DFT results

| Compound | Space group | System | Method | Remark | Result |
|---|---|---|---|---|---|
| titanium aluminum nitride Ti₂AlN | P6₃/mmc | Al-site Mo (Mo_Al) | DFT-r2SCAN | - | Mo Bader charge -1.64 e; local magnetic moment on Mo 0.0 μB; relaxation volume 0.0 Å3; d_min(Mo-Ti) 2.81 Å; d_min(Mo-Al) 2.93 Å |
| amorphous HfO2 with 6.7 OH per nm² | - | surface Hf atom (bonded to 6 O, and to N of the adsorbate; 1.4 Å below the adsorbate-free surface's top heavy atom) beside intact adsorbed Hf(NMe2)4, coverage 0.84 per nm² | HSE06 ΔSCF on r2SCAN+rVV10 geometries | its lab check passed, but had no case like this; one small patch, and a learned potential made the glass; its calibration, in a metal, may not carry over; at best metastable, as a reacted form is lower; a bond of the surface opens; less sure for a transition metal in a compound | binding energy E_b of the hafnium 4f7/2 level with respect to the vacuum level of the surface without adsorbates (calibrated to one measured line) 21.14 eV |
| α-quartz SiO2 | P3221 | P on Si's site, charge +1, atom: O with 1 P at 1.53 Å and 1 Si at 1.67 Å, 1.5 Å from the defect | HSE06 ΔSCF on r2SCAN geometries | such values missed their lab check | O 1s core-level shift relative to the perfect crystal 2.46 eV |
| bare Ru(0001) slab | - | full inhibitor layer of trimethylamine (bound by NMe3 → C3H8N* + ½ H2), lateral cell area 1.57 nm², 3.2 molecules per square nanometre | r2SCAN+rVV10 | - | electronic work function (eWF) 2.68 eV |